tetragonal Co3Ni4 (I4/mmm, no. 139) was studied in DFT-r2SCAN, where its unscreened intraband plasma energy equals 7.01 eV, its lowest principal unscreened plasma frequency equals 6.55 eV, its lowest-energy plasmon equals 11.78 eV, its Q_LSP (−ε′/ε″) at 633 nm equals 0.48, its solar-weighted absorptance of an optically thick sample equals 27 % and its daylight transmission at 10 nm thickness equals 19 %.